Computed values

We ran MACE-MPA-0 (machine-learned potential) on a neutral P antisite on the Nb site (P_Nb) in NbRhP (space group No. 62) (24-atom simulation cell, with respect to the elemental phases) and found that its formation energy is 2.54 eV.